At the DFT (PBEsol) level, InAl5As3P3 in P3m1 (at 6 GPa) shows a volume of 20.9 Å3/atom. According to DFT-LDA, Ru2CoAgAl6 in Amm2 has a calculated band gap of 0.00 eV.